* SnBa4H10 [I4/m]: PET-MAD-S 1.6 (machine-learned potential) lowest Γ-point phonon frequency excluding acoustic modes (imaginary reported as negative) -287.4 cm^-1
* Al6CoMo4Fe [Amm2]: PET-OMat-S (machine-learned potential) lowest Γ-point phonon frequency excluding acoustic modes (imaginary reported as negative) -138.5 cm^-1
* NaUO4 [R-3m], +1.2% biaxial strain in the (0001) plane: r2SCAN lowest Γ-point phonon frequency excluding acoustic modes (imaginary reported as negative) 120.2 cm^-1
* IrTiLiSi [F-43m]: PBEsol lowest Γ-point phonon frequency excluding acoustic modes (imaginary reported as negative) 232.4 cm^-1, average ε∞ 18.28, long-wavelength index of refraction (isotropic average) 4.276, linear birefringence (e-ray index minus o-ray index) 0.000